DFT results

formula; system; functional; remark; result
reaction Ru(C2H5)Cp(CO)* → RuCp(CO)* + C2H5* on Ru(0001); -; harmonic transition-state theory on rev-vdW-DF2; this method missed its lab check on barriers; "decadic logarithm of the forward rate coefficient in s⁻¹ at 200 °C 10.2; decadic logarithm of the forward rate coefficient in s⁻¹ at 300 °C 10.7; decadic logarithm of the forward rate coefficient in s⁻¹ at 400 °C 11.1; log10 of the reverse rate constant in s⁻¹ at 300 °C, per site at unit coverages 4.1"
*BH2Cl → *BH2 + *Cl over Mo(321); -; harmonic transition-state theory on RPBE//rev-vdW-DF2; -; "decadic logarithm of the forward rate coefficient in s⁻¹ at 200 °C 12.8; decadic logarithm of the forward rate coefficient in s⁻¹ at 300 °C 12.9; decadic logarithm of the forward rate coefficient in s⁻¹ at 400 °C 12.9; log10 of the reverse rate constant in s⁻¹ at 300 °C, per site at unit coverages -0.9; log10 of the probability of reaction per surface impingement from the gas at 300 °C 0.0"
*Mo(NH3)Br4 → *Mo(HBr)(NH2)Br3 on β-Mo2N(001) (Mo/N termination); -; harmonic transition-state theory on rev-vdW-DF2; this method missed its lab check on barriers; "decadic logarithm of the forward rate coefficient in s⁻¹ at 200 °C -1.3; decadic logarithm of the forward rate coefficient in s⁻¹ at 300 °C 1.0; decadic logarithm of the forward rate coefficient in s⁻¹ at 400 °C 2.7; base-10 logarithm of the reverse reaction rate constant in s⁻¹ at 300 °C 10.5"
decomposition of adsorbed Al(CH3)3 to adsorbed Al(CH3)2 and adsorbed CH3 on the Rh(111) surface; -; harmonic transition-state theory on r2SCAN+rVV10//rev-vdW-DF2; "the same calculation in rev-vdW-DF2 missed its lab check on barriers; the slab's lower magnetic state isn't used"; "decadic logarithm of the forward rate coefficient in s⁻¹ at 200 °C 12.2; decadic logarithm of the forward rate coefficient in s⁻¹ at 300 °C 12.2; decadic logarithm of the forward rate coefficient in s⁻¹ at 400 °C 12.2; log10 of the reverse rate constant in s⁻¹ at 300 °C, per site at unit coverages 9.6; log10 of the probability of reaction per surface impingement from the gas at 300 °C 0.0"
CH3I* dissociation to CH3* + I* on the (110) face of the γ phase of TiAl, Al-terminated; -; harmonic transition-state theory on RPBE//rev-vdW-DF2; -; "decadic logarithm of the forward rate coefficient in s⁻¹ at 200 °C 4.9; decadic logarithm of the forward rate coefficient in s⁻¹ at 300 °C 6.2; decadic logarithm of the forward rate coefficient in s⁻¹ at 400 °C 7.2; log10 of the reverse rate constant in s⁻¹ at 300 °C, per site at unit coverages -3.6; log10 of the probability of reaction per surface impingement from the gas at 300 °C -8.9"
reaction Ir(chd)* → Ir* + chd* on Ir(211); chd: 1,3-cyclohexadiene; harmonic transition-state theory on RPBE//rev-vdW-DF2; "the barrier may be far too high, as the path may not begin at the reactant's lowest pose; DFT didn't follow the whole path"; "decadic logarithm of the forward rate coefficient in s⁻¹ at 200 °C 6.5; decadic logarithm of the forward rate coefficient in s⁻¹ at 300 °C 7.8; decadic logarithm of the forward rate coefficient in s⁻¹ at 400 °C 8.7; log10 of the reverse rate constant in s⁻¹ at 300 °C, per site at unit coverages 6.1"
SiCl2N(CH3)2(ads) → SiClN(CH3)2(ads) + Cl(ads) on hexagonal MoSi2(10-11) (Si termination); -; harmonic transition-state theory on RPBE//rev-vdW-DF2; -; "decadic logarithm of the forward rate coefficient in s⁻¹ at 200 °C 9.0; decadic logarithm of the forward rate coefficient in s⁻¹ at 300 °C 9.7; decadic logarithm of the forward rate coefficient in s⁻¹ at 400 °C 10.2; log10 of the reverse rate constant in s⁻¹ at 300 °C, per site at unit coverages 5.7"
the reaction TiI* → Ti* + I* on Si-terminated C49-TiSi2(021) (axes a < c < b); -; harmonic transition-state theory on rev-vdW-DF2; "this method missed its lab check on barriers; the surface itself rearranges"; "decadic logarithm of the forward rate coefficient in s⁻¹ at 200 °C 4.2; decadic logarithm of the forward rate coefficient in s⁻¹ at 300 °C 5.6; decadic logarithm of the forward rate coefficient in s⁻¹ at 400 °C 6.6; log10 of the reverse rate constant in s⁻¹ at 300 °C, per site at unit coverages 10.1"